Computed values

BCl<sub>3</sub> on the fluorinated (111) surface of bixbyite Y<sub>2</sub>O<sub>3</sub> carrying 9.3 F atoms per nm², molecular adsorption, coverage 0.52 nm⁻² by r2SCAN+rVV10 (remark: one of several forms of this termination) -> Bader net charge on the adsorbed molecule or its fragments 0.00 e, vacuum level shift upon adsorption 0.59 eV
inward diffusion of Cl at the Si/Ti-terminated Ti5Si3(0001) surface, 2.1 Cl atoms/nm², from its most stable site on the surface to that up to 2.15 Å deep by r2SCAN+rVV10 + harmonic transition-state theory on rescaled rev-vdW-DF2 geometries and vibrations (remark: not checked against measurements; the slab may have a lower magnetic state) -> log₁₀(k/s⁻¹) at 200 °C -33.0, log₁₀(k/s⁻¹) at 300 °C -25.2, log₁₀(k/s⁻¹) at 400 °C -19.6
niobium(III) nitride (space group P-6m2), tin at an interstitial site (Sn<sub>i</sub>) by DFT-r2SCAN (remark: not checked against measurements; it pushes an atom of N off its site) -> solution energy of Sn relative to bulk Sn 14.04 eV
chlorinated monoclinic HfO<sub>2</sub>(-111) surface at a Cl coverage of 9.2 nm⁻², ligand transfer Cl* + CF3COOH → CF3COO* + HCl, which hands CF3COO to a top Hf atom (originally bonded to 4 O and 3 Cl), cell area 1.31 nm² by ωB97M-V//r2SCAN+rVV10 (remark: not checked against measurements; a far lower form of the product probably exists; includes the strain of a crowded layer; the product has a lower form) -> ΔE<sub>rxn</sub> (separated reactants → separated products) 0.05 eV, desorption energy (E<sub>des</sub>) of the gas-phase product 0.30 eV
amorphous gallium zinc oxide with an atomic Ga:Zn ratio of 2:1, O atom (neighbours Ga at 1.87 Å (which has 5 O), Zn at 1.89 Å (4 O), Zn at 1.91 Å (4 O)), sample 5, generated by quenching, no defect introduced, smeared by 1 eV, energy axis anchored to the peak position measured for ZnO by r2SCAN with half a core hole (remark: such values missed their lab check; a learned potential made the glass) -> E<sub>peak</sub> (O K-edge XAS, peak 5 of 5) 546.6 eV
Al2O3, recoiling Al atom, corundum structure, bonded to 6 O, 190-atom cell at 0 K, kicked along [0.22 -0.47 0.25 1], 41° from pointing at a bonded neighbour, on a line that passes 0.7 Å from the Al atom 2.6 Å ahead, one trajectory after a recoil of 39.1 eV by r2SCAN molecular dynamics -> PE at 3.36 fs, referenced to the perfect lattice 3.96 eV, PE at 4.73 fs, referenced to the perfect lattice 8.16 eV, PE at 7.62 fs, referenced to the perfect lattice 18.11 eV, PE at 11.16 fs, referenced to the perfect lattice 21.48 eV, PE at 15.93 fs, referenced to the perfect lattice 15.79 eV, PE at 24.04 fs, referenced to the perfect lattice 14.55 eV
Ru<sub>2</sub>Al<sub>3</sub> (space group I4/mmm), magnesium substitutional on ruthenium (Mg<sub>Ru</sub>) by PBEsol on r2SCAN geometries (remark: not checked against measurements) -> Mg impurity formation energy, referenced to bulk Mg and bulk Ru 1.92 eV
W(NH<sub>2</sub>)<sub>3</sub>Cl<sub>3</sub> + NH<sub>3</sub> → W(NH<sub>2</sub>)<sub>4</sub>Cl<sub>2</sub> + HCl (gas-phase protonolysis) by CCSD(T)//ωB97X-D3(BJ) (ωB97X-V for some structures) (remark: the same calculation in ωB97M-V missed its lab check on activation energies; its basis overbinds saddles with such heavy atoms, so the barrier is probably too low) -> ΔH<sub>TS</sub> (298 K, singlet, step 1 of 2, vs. separated reactants) 20.2 kJ mol⁻¹
anatase TiO<sub>2</sub>(001) hydroxylated to 4.7 terminal OH groups/nm², surface O atom (bonded to H and Ti, and to Al of the adsorbate; donating an H bond to O; level with the adsorbate-free surface's top heavy atom) beside intact adsorbed AlMe3, coverage 0.78 × 10¹⁴ cm⁻² by r2SCAN on r2SCAN+rVV10 geometries (remark: the real surface's full reconstruction is left out; at best metastable, as a reacted form is lower) -> Bader charge on O in the ground state -1.37 e, Q<sub>Bader</sub> of O (final state, incl. core-hole charge) -0.85 e
gaseous GaMe(dmae), name: (2-dimethylaminoethoxo)(methyl)gallium by binary-encounter-Bethe (BEB) theory on G0W0 levels//ωB97X-D3(BJ) (remark: this method missed its lab check) -> peak electron-impact TICS 22.1 Å²
a Ga vacancy near the interface of pseudomorphic Al0.5Ga0.5N on GaN(0001), 1.6 Å into the GaN from interface 2, the N face, (000-1), of GaN against Al0.5Ga0.5N, at a site bonded to 4 N by DFT-r2SCAN (remark: one site in one model; a metastable level in HSE06; a broken-symmetry spin state; the same calculation in HSE06 missed its lab check) -> ε(+1/0) − E<sub>VBM</sub>, GaN 0.03 eV
bare GaN(10-10) surface, ordered monolayer of the carboxylic acid C12H25NO2 (R-COOH → RCOO* + H*, R = 11-aminoundecyl, H* on a surface anion), 2.43 molecules/nm², 2 per cell by rev-vdW-DF2 (remark: not checked against measurements) -> reaction energy per molecule relative to the uncoated surface and gas-phase molecules (negative = favorable) -4.24 eV, SAM formation energy per area vs the unfunctionalized surface and gas-phase precursor (favorable when negative) -10.3 eV/nm²
5-atom zinc cluster adsorbed on θ-TaN(0001) whose next N sites are all filled by NH, most favorable lying-down configuration by DFT-PBEsol (remark: an idealized termination) -> closest Zn···Zn contact within the cluster 2.65 Å, d<sub>min</sub> to surface H 2.47 Å, cluster charge by Bader (QTAIM) partitioning 0.08 e, total Hirshfeld spin moment of the cluster 0.0 μ_B, E<sub>adh</sub> (vs. isolated cluster at its as-adsorbed geometry, positive if bound) 0.80 eV
a-In–Ga–Zn–O with cation ratio In:Ga:Zn = 5:1:3, O atom (bonded to 1 In, 1 Ga and 1 Zn at 1.83 to 2.13 Å), pristine, quenched model 5 by DFT-r2SCAN (remark: such values missed their lab check; a learned potential made the glass) -> C_Q(¹⁷O) 4.34 MHz, quadrupolar asymmetry parameter η<sub>Q</sub> 0.52
hafnium zirconate (space group Pc), scandium substitutional on hafnium neighboring hydrogen at an interstitial site (Sc<sub>Hf</sub>–H<sub>i</sub>), polar orthorhombic phase, Hf and Zr in alternate (001) planes, charge -2, atom: O with 2 Zr at 2.10 to 2.40 Å, 1 Sc at 2.14 Å, 1 Hf at 2.22 Å and 3 O at 2.49 to 2.55 Å, 2.1 Å from the defect by PBEsol ΔSCF on r2SCAN geometries (remark: such values missed their lab check) -> O 1s core-level shift relative to the same site in the perfect crystal -0.49 eV, O 1s binding energy minus its site-averaged value in the defect-free lattice -0.72 eV
Si-H bond oxidation by H<sub>2</sub>O<sub>2</sub> together with F⁻ in water, with the Si(SiH<sub>3</sub>)(OH)<sub>2</sub>-H cluster representing silicon, +3 explicit H2O, [preassociated etchant] = 1 M, stepwise oxidation by r2SCAN-D4/SMD//B3LYP-D4 (remark: this method missed its lab check; the change with temperature is unreliable) -> per-bond log10 TST rate (rate in s⁻¹) for 1 M preassociated etchant at T = 80 °C -0.2
(101) surface of α-cristobalite SiO<sub>2</sub> with 4.9 chlorine atoms per square nanometer, etch step (*O)SiCl3 + HF(g) → *OH + SiCl3F(g) (HF breaking the last Si-O back bond; once the site has reacted with 2 HCl), in-plane cell area of 1.63 nm² by r2SCAN+rVV10 (remark: charges from the smooth valence density) -> partial charge (Bader) on the reacting silicon at the transition state 3.03 e, partial charge (Bader) on the reacting oxygen at the transition state -1.57 e, partial charge (Bader) on the reacting fluorine at the transition state -0.86 e, partial charge (Bader) on the reacting hydrogen at the transition state 0.69 e
Si<sub>0.5</sub>Ge<sub>0.5</sub>(100)-2×1:H (one per dimer atom) after H→Cl exchange at 4.9 per nm², recoil ejection of SiCl from the surface, surface-normal impulse toward the vacuum on all of SiCl, linked to the slab by 3 Si–Ge bonds, its Si located 2.03 Å below the uppermost atom, 1.22 nm² cell at 0 K by DFT-r2SCAN -> mean length of its Si-Ge bonds to the surface before the kick 2.41 Å, length of the group's internal Si-Cl bond before the kick 2.06 Å, group Bader charge q<sub>Bader</sub> before recoil 0.26 e
amorphous indium gallium oxide with an atomic In:Ga ratio of 3:1, O atom (bonded to 3 In and 1 Ga; 3.69 Å from the defect) at interstitial H (charge +1; as a hydroxyl; nearest metals Ga at 2.4 Å, In at 2.6 Å, In at 2.7 Å, In at 3.4 Å and In at 3.6 Å) by LAK on r2SCAN geometries (remark: such values missed their lab check; a learned potential made the glass) -> C_Q(¹⁷O) -2.34 MHz
Ge(100)(2×1) with two F atoms per dimer (one on each Ge), etch step (*Ge)GeF3 + HCl(g) → *GeH + GeClF3(g) (HCl breaking the last Ge-Ge back bond; once the site has reacted with 2 F2), in-plane cell area of 1.28 nm² by transition-state theory on r2SCAN+rVV10 (remark: this method missed its lab check on barriers; other bonds change too; the products lie above the transition state) -> log10 of the elementary-step rate per free surface site in s⁻¹ from the gas at p = 1 Torr and T = 25 °C -17.0, log10 of the elementary-step rate per free surface site in s⁻¹ from the gas at p = 1 Torr and T = 250 °C -8.7, log10 of the elementary-step rate per free surface site in s⁻¹ from the gas at p = 1 Torr and T = 600 °C -4.1, common logarithm of the rate coefficient in s⁻¹ for crossing the barrier from the adsorbed state at 25 °C -13.4, common logarithm of the rate coefficient in s⁻¹ for crossing the barrier from the adsorbed state at 250 °C -2.4, common logarithm of the rate coefficient in s⁻¹ for crossing the barrier from the adsorbed state at 600 °C 3.5
the reaction AlBrI3* → AlI3* + Br* on Al-terminated D023-ZrAl3(110) by harmonic transition-state theory on optB88-vdW//rev-vdW-DF2 (remark: the same calculation in rev-vdW-DF2 missed its lab check on barriers; only an estimate, as no saddle converged; further bonds break past the saddle) -> log10 k<sub>fwd</sub> (s⁻¹) at 200 °C 5.9, log10 k<sub>fwd</sub> (s⁻¹) at 300 °C 7.1, log10 k<sub>fwd</sub> (s⁻¹) at 400 °C 7.9, log10 of the site-normalized backward rate constant in s⁻¹ at unit coverages, 300 °C -2.4
trimolybdenum silicide (space group Pm-3n), titanium substitutional on silicon (Ti<sub>Si</sub>) by DFT-r2SCAN (remark: not checked against measurements) -> Ti impurity formation energy, referenced to bulk Ti and bulk Si 1.25 eV
amorphous gallium zinc oxide with an atomic Ga:Zn ratio of 1:1, O atom (bonded to 2 Ga and 1 Zn; 2.67 Å from the defect) (the lower in shift of 2 such) at an O vacancy (charge 0; the missing O was bonded to 3 Ga; nearest metals Ga at 1.6 Å, Ga at 1.7 Å, Ga at 2.4 Å, Zn at 3.0 Å and Zn at 3.4 Å) by DFT-r2SCAN (remark: not checked against measurements; a learned potential made the glass; with the core hole its sign may differ) -> initial-state contribution to the O 1s binding energy shift from the average over O atoms in the defect-free film 0.24 eV, initial-state ΔBE(O 1s) vs. the same atom without the defect 0.05 eV
C on Hf's site near the interface of amorphous HfO2 on amorphous SiO2, 0.1 Å into the amorphous SiO2 from interface 2, at a site bonded to 7 O by DFT-HSE06 (remark: one site in one model; includes a wider rearrangement of the stack; involves a charge at which the stack's own anions bond to each other; not converged with the cell's size; its depth differs with its charge; this method missed its lab check) -> (+2/0) charge transition level above the VBM of amorphous HfO<sub>2</sub> 1.10 eV, CTL (+2/0) depth below the a-HfO<sub>2</sub> CBM 4.45 eV, (+2/0) charge transition level above the VBM of amorphous SiO<sub>2</sub> 1.57 eV, CTL (+2/0) depth below the a-SiO<sub>2</sub> CBM 5.90 eV
step CH<sub>3</sub>CH<sub>2</sub>OH* → CH<sub>2</sub>CH<sub>2</sub>OH* + H* on DMBD-precovered Ru(0001) (1.3 DMBD/nm²), 1.59 nm² cell, dmbd: 2,3-dimethylbutadiene by optB88-vdW//rev-vdW-DF2 (remark: not checked against measurements) -> reaction energy E<sub>rxn</sub>, non-interacting separate adsorbates 0.05 eV
β-Si<sub>3</sub>N<sub>4</sub>(10-10) (NH<sub>2</sub>: 4.5 nm⁻², NH: 4.5 nm⁻²), etch step (*N)2Si(OH)2 + H2O(g) + H2O(g) → (*N)Si(OH)3 + *NH + H2O(g) (H2O breaking the Si-N back bond, with a second H2O as the proton's relay; once the site has reacted with 1 H2O), in-plane cell area of 1.32 nm² by HSE06-D3(BJ)//r2SCAN+rVV10 -> calculated HOMO–LUMO gap of the thin slab before the step, including surface states 4.92 eV, highest occupied level of the slab relative to the vacuum level before reaction -5.86 eV, lowest unoccupied level of the slab relative to the vacuum level before reaction -0.94 eV, calculated transition-state bandgap of the thin slab with surface states 4.58 eV, calculated thin-slab band gap including surface states after the reaction step and removal of any gaseous product 4.75 eV, slab HOMO energy vs. vacuum after reaction, with any gas-phase product removed -5.63 eV
Si dangling bond (backed by three N) after F addition, near the Si<sub>3</sub>N<sub>4</sub>/GaN(1-100) interface, 5.0 angstroms inside the Si<sub>3</sub>N<sub>4</sub> (amorphous) from interface 2 by DFT-HSE06 (remark: one site in one model; the site was built around H, so may be tight; a lower structure may be missing; not checked against measurements) -> energy gained by binding F, relative to interstitial F 4.7 Å into a-Si<sub>3</sub>N<sub>4</sub>, for E<sub>F</sub> at the GaN valence-band edge 2.07 eV, E<sub>B</sub> for F relative to F_i 4.7 Å into a-Si<sub>3</sub>N<sub>4</sub> (E<sub>F</sub> at GaN midgap, E<sub>B</sub> > 0 bound) 2.07 eV, E<sub>B</sub> for F relative to F_i 4.7 Å into a-Si<sub>3</sub>N<sub>4</sub> (E<sub>F</sub> at GaN CBM, E<sub>B</sub> > 0 bound) 2.07 eV
clean Al(111) surface, surface Al atom (bonded to H and 6 Al; 0.3 Å above the adsorbate-free surface's top heavy atom) beside the adsorbed product of the step SiH3* → SiH2* + H* (earlier: SiH4 dissociates at its bond to H), coverage 0.91 × 10¹⁴ cm⁻² by r2SCAN+rVV10 (remark: the product may have lower forms) -> Al–H bond length 1.62 Å, min. Al-Al bond distance 2.82 Å, max. Al-Al bond distance 2.86 Å
Al8SbAs7 (space group F-43m), interstitial Ta, an ordered alloy by r2SCAN with HSE06 band edges (remark: a lower state may be missing) -> zero-phonon energy for hole capture at a centre of charge +1 0.90 eV, reorganisation energy λ for hole capture by a centre of charge +1 0.16 eV, average phonon energy for hole capture in charge state +1 38 meV, S (Huang–Rhys, lower bound) for h⁺ capture at q = +1 4.4, classical barrier ΔE<sub>b</sub> for non-radiative hole capture in the +1 charge state 0.82 eV, emission FWHM at 300 K for hole capture in charge state +1 0.23 eV
amorphous indium zinc oxide with an atomic In:Zn ratio of 1:2, Zn atom (bonded to 3 O; to 4 O without the defect; 1.71 Å from the defect) at an O vacancy (charge 0; the missing O was bonded to 2 In and 2 Zn; nearest metals Zn at 1.7 Å, In at 2.1 Å, In at 2.1 Å, Zn at 2.7 Å and Zn at 3.3 Å) by HSE06 on r2SCAN geometries (remark: such values missed their lab check; a learned potential made the glass; it may ionize in a larger cell) -> ⁶⁷Zn quadrupole coupling C_Q (eQV_zz/h) 19.4 MHz
the reaction SiHCl3* → SiHCl2* + Cl* on Co/Si-terminated CoSi(100) precovered with 20.5 Co per nm², 1.17 nm² cell by harmonic transition-state theory on optB88-vdW//rev-vdW-DF2 (remark: the same calculation in rev-vdW-DF2 missed its lab check on clean surfaces' barriers; an adsorbed state may be short-lived; further bonds break past the saddle) -> log10 of the site-normalized backward rate constant in s⁻¹ at unit coverages, 300 °C -9.2
bare Ir(100) following chlorine adsorption, 6.8 × 10¹⁴ cm⁻² Cl added, cell area 1.18 nm² by RPBE//r2SCAN+rVV10 (remark: r2SCAN+rVV10 missed its lab check on level shifts) -> work function 5.19 eV, Δφ vs. the unmodified surface -0.21 eV